According to r2SCAN, Fe8Hf3Sc (space group R3m) has a nearest neighbours (Fe–Fe) of 2.48 Å, a nearest neighbours (Hf–Fe) of 2.90 Å and a nearest neighbours (Sc–Fe) of 2.91 Å.

At the r2SCAN+rVV10 level, RhBa4I4 (space group C2/m) shows a states at the Fermi level of 0.32 per eV per atom.